Task: estimate the r2SCAN meta-GGA result for intermetallic RuCo$_{2}$Ag (11$\bar{2}$0) (P3m1, no. 156) (6.6 Å film).
Answer: average nearest-neighbor distance 2.462 Å, vertical distance between the film's topmost and bottommost nuclei 5.840 Å and smallest interatomic separation 2.304 Å

Task: estimate the AM05 result for intermetallic Y$_{9}$ZnGa$_{2}$ (Cmmm, no. 65) (remark: doubtful: it includes the strain energy of another functional's geometry).
Answer: E$_{form}$ -0.24 eV per atom

Task: estimate the HSE12s result for Sc substituting for Nb in Nb2Pd9Bi (P4/mmm) (1 in 4).
Answer: DOS near E$_{F}$ (about ±0.4 eV) 0.390 states/eV per atom

Q: What does HSE06 hybrid DFT give for intermetallic RhPdZnAl (110) (P4mm, no. 99) (10.7 Å film)?
A: The calculated energy band gap is 0.00 eV.

Task: estimate the r2SCAN+rVV10 result for the (111) surface of L12 Mn3Sb (Pm-3m) (4.3 Å film).
Answer: calculated energy band gap 0.00 eV

Q: What does HISS give for intermetallic Mg$_{4}$MnNi$_{7}$ (C222$_{1}$, no. 20) (middle pair)?
A: The DOS near E$_{F}$ (about ±0.4 eV) is 0.299 states/eV per atom and the maximum local spin moment is 4.017 Bohr magnetons.

Task: estimate the r2SCAN meta-GGA result for neutral V$_{Ti}$ (13-fold site) in intermetallic Ti$_{6}$FeIn$_{2}$ (P$\bar{6}$2m, no. 189) (27-atom cell, from the pure elements).
Answer: energy of formation 1.95 eV

Task: estimate the DFT-LDA result for Zn$_{Mg}$ in lithium magnesium chloride Li$_{2}$MgCl$_{4}$ (Cmmm, no. 65) (1 in 4).
Answer: calculated width of the largest electronic gap close to E$_{F}$ 4.988 eV and calculated HOMO-LUMO gap 4.988 eV

Q: What does PBEsol+D3(BJ) give for CdZnSSe (110) (Pmn2$_{1}$, no. 31) (14.0 Å film) (remark: doubtful: it includes the strain energy of another functional's geometry)?
A: The specific surface energy is 0.59 J m⁻².

Task: estimate the TM result for Mo2O2Br3Cl5 (P1) (remark: doubtful: it includes the strain energy of another functional's geometry).
Answer: mixing enthalpy with respect to I4 MoOBr$_{4}$ and I4 MoOCl$_{4}$ 2.943 meV/atom

Q: What does r2SCAN meta-GGA give for neutral V$_{C}$ in cesium copper carbide CsCuC$_{2}$ (P4$_{2}$/mmc, no. 131) (32-atom cell) (remark: doubtful: differences from other cells or methods may come from unequal k-meshes, smearings or other settings)?
A: The maximum local spin moment is 1.065 Bohr magnetons.

Q: What does HSE06 hybrid DFT give for Sr$_{2}$HgAsSb (Cmc2$_{1}$, no. 36)?
A: The E$_{form}$ is -0.97 eV per atom.

Q: What does HSEsol give for K$_{4}$RuN$_{6}$O$_{12}$ (R$\bar{3}$, no. 148)?
A: The calculated width of the largest electronic gap close to E$_{F}$ is 4.032 eV and the calculated HOMO-LUMO gap is 4.032 eV.

Q: What does HSE06 hybrid DFT give for Bi$_{W}$ (site 1 of 3) in W$_{2}$SeTe$_{3}$ (P$\bar{6}$m2, no. 187) (1 in 12) (remark: doubtful: a missing or small moment may come from starting with too little spin, or none)?
A: The calculated HOMO-LUMO gap is 0.000 eV, the total magnetic moment per cell is 0.000 Bohr magnetons and the maximum local spin moment is 0.000 Bohr magnetons.

Q: What does SOGGA give for intermetallic Rh$_{2}$Ni$_{3}$ (001) (Immm, no. 71) (19.2 Å film) (remark: doubtful)?
A: The electron work function is 4.76 eV.

Task: estimate the TASK result for Zn substituting for Ga (site 1 of 5) in In2Ga5P7 (Cm) (1 in 10).
Answer: calculated width of the largest electronic gap close to E$_{F}$ 2.245 eV and calculated HOMO-LUMO gap 0.000 eV

Task: estimate the PET-OMat-S (machine-learned potential) result for LaCoC (P21/c).
Answer: E$_{form}$ -0.26 eV per atom

Task: estimate the DFT (PBEsol) result for neutral H$_{i}$ in intermetallic Au$_{2}$Bi$_{3}$ (P6$_{3}$/mmc, no. 194) (30-atom cell).
Answer: DOS near E$_{F}$ (about ±0.4 eV) 0.366 states/eV per atom

Task: estimate the rVV10 result for a sheet of LiTlCl4 (C2/m) (1 layer).
Answer: conduction band minimum below the vacuum level 6.10 eV

Q: What does mBEEF give for a (100)-oriented surface of calcium iron carbide CaFeC (P4/nmm, no. 129) (12.0 Å film)?
A: The DOS near E$_{F}$ (about ±0.2 eV) is 0.502 states/eV per atom.

Q: What does r2SCAN-L give for Ir$_{Pt}$ in intermetallic ZrPt$_{2}$Ag (I4/mmm, no. 139) (1 in 16)?
A: The DOS near E$_{F}$ (about ±0.4 eV) is 0.375 states/eV per atom.

Task: estimate the r2SCAN meta-GGA result for Ti2Cr2C3N (R-3m).
Answer: DOS near E$_{F}$ (about ±0.4 eV) 0.520 states/eV per atom

Task: estimate the DFT (PBEsol) result for a (11$\bar{2}$0)-oriented surface of calcium lanthanum palladium arsenide CaLaPd$_{2}$As$_{2}$ (P$\bar{3}$m1, no. 164) (8.6 Å film).
Answer: specific surface energy 1.28 J m⁻²

Task: estimate the DFT (PBEsol) result for Bi substituting for Sb in MgCuSb (Cmc21) (1 in 8).
Answer: substitutional energy 0.54 eV